[hybrid DFT (HSE06)] rhombohedral BiAlO3 (R3c), Cr substituting for Al (CrAl), on 1 of 8 sublattice sites: substitution energy E_sub = 2.00 eV
[hybrid DFT (HSE06)] A15 Cr3Pt: theoretical band gap = 0.00 eV
[DFT (r2SCAN)] (100) BiSb3Te6 surface (Imm2), 8.7 Å thick (remark: doubtful): DOS within ~0.2 eV of EF = 0.305 states/eV per atom
[DFT (PBEsol)] (11-20) InAl3P2As2 surface (R3m), 6.0 Å thick: theoretical band gap = 0.41 eV
[DFT (r2SCAN)] IrGa2 (P-62m): a-axis lattice constant = 7.093 Å, lattice parameter c = 3.064 Å, density = 12.38 g/cm³, mean nearest-neighbour (NN) spacing = 2.581 Å, smallest interatomic separation = 2.532 Å
[DFT (PBEsol)] (001) Co8Ga surface (I4/mmm), 5.2 Å thick: surface energy per unit area = 2.81 J/m2
[DFT (r2SCAN)] L12 TiPd3, Li substituting for Pd (LiPd), on 1 of 24 sublattice sites: substitution energy E_sub = 1.04 eV
[hybrid DFT (HSE06)] NbRuGe (P-6m2): theoretical band gap = 0.00 eV
[DFT (r2SCAN)] TaMoCo3Al7 (P1), Si substituting for Al (SiAl) (next to 10 Al, 1 Mo and 1 Ta), on 1 of 21 sublattice sites: DOS within ~0.4 eV of EF = 0.664 states/eV per atom
[DFT (PBEsol)] CsK5S6 (Amm2): conduction-band effective mass = 0.50 m₀
[hybrid DFT (HSE06)] MoCoNi2 (I4/mmm), neutral Co antisite on the Ni site (CoNi), supercell size: 36 atoms: DOS within ~0.4 eV of EF = 0.645 states/eV per atom
[MS-B86bl] Ni2Cu3Al3 (P-62m) (remark: doubtful: the k-mesh, or the interpolation on it, may be too coarse): DOS within ~0.2 eV of EF = 0.284 states/eV per atom
[EAM (force field)] (010) NiCu5 surface (Amm2), 7.5 Å thick: surface energy per unit area = 2.30 J/m2
[r2SCAN-L] YRh6Si4 (P-6m2), neutral Si-site vacancy (VSi) (9-fold site), supercell size: 33 atoms: DOS within ~0.4 eV of EF = 0.484 states/eV per atom
[hybrid DFT (HSE06)] (110) B2PAs surface (I-42d), 9.8 Å thick: mean nearest-neighbour (NN) spacing = 1.955 Å, slab thickness between the outermost nuclei = 8.635 Å, smallest interatomic separation = 1.899 Å
[DFT (PBEsol)] Rb3Te2Se (P3): mean atomic volume = 42.5 Å³/atom
[r2SCAN+SOC] (010) PdIn2 surface (Fddd), 4.9 Å thick (remark: doubtful: it includes the strain energy of another functional's geometry): surface energy per unit area = 0.84 J/m2
[HISS] (11-20) RhCu2Al3 surface (P-3m1), 6.3 Å thick: workfunction = 4.89 eV
[DFT (PBEsol)] FeCo4Pt6Cu (Pmm2): enthalpy of formation = -0.10 eV/atom
[HSE12s] (100) Pd5Zn2Si surface (Pbam), 8.1 Å thick: theoretical band gap = 0.00 eV
[DFT-LDA] ScGa2AlN4 (Pm) (remark: doubtful): hole eff. mass (directional harmonic avg.) = 0.634 m₀
[DFT (r2SCAN)] LaPd2GeSb (Cmme), Pb substituting for Ge (PbGe), on 1 of 6 sublattice sites: substitution energy E_sub = 0.81 eV
[HISS] (110) MoCu surface (P4/mmm), 3.6 Å thick (remark: doubtful: it includes the strain energy of another functional's geometry): surface energy per unit area = 1.96 J/m2
[optB88-vdW] ZrPt2Se5Te (Cm), 2D form, 2 monolayers: theoretical band gap = 0.58 eV